First-principles data

crystal & space group & system & theory & remark & result & lab value \\
\hline
tetragonal HfSn3O8 & #115 & ε_[001] = -0.5%, uniaxial & r2SCAN+rVV10 & - & calculated direct band gap 3.118 eV & - \\
Hg2AsI2 & P-1 & at 6 GPa & M05 & - & calculated direct band gap 2.831 eV & - \\
tetragonal Y3GaAlN5 & #107 & - & DFT-r2SCAN & - & calculated direct band gap 0.496 eV & - \\
KGaO2 & P-3m1 & - & DD-r2SCANH & - & calculated direct band gap 6.622 eV & - \\
cubic Cs3SO4Cl & #215 & - & DFT-HSE06 & - & calculated direct band gap 5.284 eV & - \\
cubic Ba2AuP & #225 & - & DFT-r2SCAN & - & calculated direct band gap 1.150 eV & - \\
monoclinic CaZrHf2O7 & #5 & (001)-plane biaxial strain: +2% & LMBJ & - & calculated direct band gap 5.968 eV & - \\
orthorhombic CaGa2S2Se2 & #66 & cell parameters taken from SrGa2S2Se2 & DFT-HSE06 & - & calculated direct band gap 3.271 eV & - \\
MgGeP2 & I-42d & -1% biaxial strain in the (100) plane & DFT-HSE06 & - & calculated direct band gap 2.035 eV; E(ε) − E(0) 1.481 meV per atom; average in-plane normal stress (+ tensile, − compressive) -1.087 GPa & unstrained MgGeP2 (sphalerite, F-43m): band gap = 2.0 eV \\
PbSiO3 & Pm-3m & - & LC-ωPBE & - & calculated direct band gap 8.935 eV & - \\
orthorhombic LiSiNO & #59 & cell parameters taken from LiTiNO & DFT-HSE06 & - & calculated direct band gap 4.237 eV & - \\
rhombohedral In3Ga5P2As6 & #160 & [1-100]–[0001] shear strain: +3.6% & r2SCANh & - & calculated direct band gap 0.793 eV; E(ε) − E(0) 3.401 meV per atom; shear stress τ 1.247 GPa & - \\
cubic BeO & #216 & under biaxial strain of +2% in the (110) plane, other dimensions fixed & MS2 & - & calculated direct band gap 7.644 eV & unstrained BeO (P63mc): band gap = 10.6 eV \\
monoclinic SnTi2S6 & #12 & - & DFT-HSE06 & - & calculated direct band gap 1.358 eV & - \\
monoclinic Ba2Sn3O8 & #12 & (001)-plane biaxial strain: +0.75% & DFT-HSE06 & - & calculated direct band gap 4.389 eV; E(ε) − E(0) 0.749 meV per atom; average in-plane normal stress (+ tensile, − compressive) 0.986 GPa & - \\
triclinic Ca4AsP11 & #1 & (100)-plane biaxial strain: -1% & GLLB-SC & - & calculated direct band gap 2.301 eV & - \\
YWN3 & R3c & -3% uniaxial strain along [11-20] & DFT-HSE06 & - & calculated direct band gap 2.464 eV & - \\
monoclinic InGaAl4N3P3 & #8 & ε_[100] = -3%, uniaxial & r2SCAN-L & - & calculated direct band gap 0.859 eV & - \\
trigonal GaB2P3 & #156 & at 16 GPa & B3PW91 & doubtful: the step to a band edge, which was taken from another method's bands, may not hold here & calculated direct band gap 2.459 eV & - \\
orthorhombic In2SnTeO8 & #65 & at 4 GPa & DFT-PBEsol & - & calculated direct band gap 0.741 eV & - \\
Li2PbGeSe2S2 & Fmm2 & - & DFT-HSE06 & - & calculated direct band gap 2.736 eV & - \\
trigonal BaPbSO6 & #149 & - & DFT-r2SCAN & - & calculated direct band gap 2.017 eV & - \\
monoclinic KRbLaYTe4 & #10 & (001)-plane biaxial strain: +0.8% & DD-RSH-CAM & - & calculated direct band gap 2.574 eV & - \\
AlSiP & R3m & +2.25% biaxial strain in the (11-20) plane & DFT (LDA) & - & calculated direct band gap 1.620 eV & - \\
trigonal AcHgO6I & #149 & - & DFT-HSE06 & - & calculated direct band gap 3.188 eV & - \\
orthorhombic Cu3TaS2Te2 & #35 & - & DFT-HSE06 & - & calculated direct band gap 2.472 eV & - \\
tetragonal RbHS & #87 & cell parameters taken from CsHS & SCAN0 & - & calculated direct band gap 5.060 eV & - \\
tetragonal CsCd2GaSe4 & #121 & - & DFT-HSE06 & - & calculated direct band gap 1.111 eV & - \\
trigonal Cs2RbBr3 & #164 & - & DFT (LDA) & - & calculated direct band gap 4.319 eV & - \\
tetragonal CsKLi2Se2 & #99 & - & DD-RSH-CAM & - & calculated direct band gap 3.941 eV & - \\
Na2Al2SSe3 & C2 & on the lattice of Ag2Al2SSe3 & DSH & - & calculated direct band gap 5.369 eV & - \\
orthorhombic AgCu2AsS4 & #31 & - & r2SCANh & - & calculated direct band gap 0.971 eV & - \\